{"compound": "orthorhombic HfPdSi2", "space_group": "Pmc21", "method": "PET-OMat-S (machine-learned potential)", "bulk elastic modulus [GPa]": 127}